Compound & Space group & Case & Method & Remark & Result \\
\hline
Hf4Se & - & (100) surface slab, about 8 Å thick, with Ti for the outermost Hf & r2SCAN & - & density of states within about 0.2 eV of the Fermi level 0.812 states/eV per atom; spin polarisation near the Fermi level 0.99 % \\
Ta2W3Si10 & C2/m & (001) surface, 10.2 Å film & r2SCAN & - & density of states within about 0.2 eV of the Fermi level 0.342 states/eV per atom \\
tetragonal Ir4RhAl5 & P4/mmm & (110) slab, 4.2 Å film & HSE06 & - & density of states within about 0.2 eV of the Fermi level 0.393 states/eV per atom \\
RhPt4 & - & (110) surface slab, about 9 Å thick ({210} on the underlying cubic axes) & LDA & - & density of states within about 0.2 eV of the Fermi level 1.728 states/eV per atom \\
orthorhombic Ru3Rh2CoAl6 & Immm & (001) slab, 18.8 Å film & LDA (VWN) & - & density of states within about 0.2 eV of the Fermi level 0.460 states/eV per atom \\
tetragonal Ca3La4 & I4/mmm & (101) slab, 7.4 Å film & PBEsol & doubtful & density of states within about 0.2 eV of the Fermi level 1.612 states/eV per atom \\
rhombohedral Ti4CuAl3 & R3m & - & HSE03 & - & density of states within about 0.2 eV of the Fermi level 0.584 states/eV per atom \\
Nb6Mo5Cu & Immm & (001) surface, 13.5 Å film & r2SCAN & - & density of states within about 0.2 eV of the Fermi level 0.836 states/eV per atom \\
tetragonal U2Rh2In & P4/mbm & - & BEEF-vdW & - & density of states within about 0.2 eV of the Fermi level 1.944 states/eV per atom; spin polarisation near the Fermi level 61.64 %; largest spin moment on one atom 1.906 μB \\
tetragonal Ti3In & I4/mmm & (100) slab, 6.0 Å film & r2SCAN & - & density of states within about 0.2 eV of the Fermi level 1.376 states/eV per atom \\
trigonal Fe2Co & P-3m1 & - & r2SCAN & - & density of states within about 0.2 eV of the Fermi level 0.344 states/eV per atom; spin polarisation near the Fermi level -24.82 %; largest spin moment on one atom 2.946 μB \\
Y2CuSe & Cmcm & (100) surface, 11.6 Å film & vdW-DF3-opt1 & - & density of states within about 0.2 eV of the Fermi level 0.799 states/eV per atom \\
Au3InSbBi & P21/m & (010) surface, 4.1 Å film & PBEsol & - & density of states within about 0.2 eV of the Fermi level 0.429 states/eV per atom \\
YCu4Zn2 & I4/mmm & (100) surface, 12.7 Å film & PBEsol & - & density of states within about 0.2 eV of the Fermi level 0.399 states/eV per atom \\
hexagonal ScPd2Ga & P6_3/mmc & - & r2SCAN+SOC & - & density of states within about 0.2 eV of the Fermi level 0.606 states/eV per atom \\
cubic NbNiCuAl & F-43m & - & PBEsol & - & density of states within about 0.2 eV of the Fermi level 0.582 states/eV per atom; mean Fermi velocity 3.803 10⁵ m/s; shear modulus (Hill average) 54.73 GPa; Young's modulus (Hill average) 149.4 GPa; elastic constant C11 218.9 GPa; elastic constant C12 166.6 GPa \\
TiCrC & R3m & - & HSE06 & - & density of states within about 0.2 eV of the Fermi level 0.548 states/eV per atom; mean Fermi velocity 3.175 10⁵ m/s \\
Ni3Al & P63/mmc & (0001) surface, 8.1 Å film & HSE06 & doubtful: the cells may be in different spin or electronic states, so their differences needn't come from the stated change & density of states within about 0.2 eV of the Fermi level 0.263 states/eV per atom; spin polarisation near the Fermi level 8.92 %; largest spin moment on one atom 0.869 μB \\
trigonal PdAgSn2 & P-3m1 & - & r2SCAN & - & density of states within about 0.2 eV of the Fermi level 0.339 states/eV per atom; mean Fermi velocity 10.21 10⁵ m/s \\
BaZn & - & (110) surface slab, about 11 Å thick, with La for the outermost Ba & HSE06 & - & density of states within about 0.2 eV of the Fermi level 0.577 states/eV per atom \\
tetragonal TaSiP & P4/nmm & (100) slab, 10.2 Å film & HSE06 & - & density of states within about 0.2 eV of the Fermi level 0.170 states/eV per atom \\
tetragonal LaRhSn3 & I4mm & (100) slab, 9.5 Å film & optPBE-vdW & - & density of states within about 0.2 eV of the Fermi level 0.496 states/eV per atom \\
LaPdAuGe2 & - & (100) surface slab, about 9 Å thick (on the ordered crystal's own axes), with Cu for the outermost Au & r2SCAN & - & density of states within about 0.2 eV of the Fermi level 0.613 states/eV per atom \\
Sc2SbSe & R-3m & (11-20) surface, 9.9 Å film & r2SCAN & - & density of states within about 0.2 eV of the Fermi level 0.495 states/eV per atom \\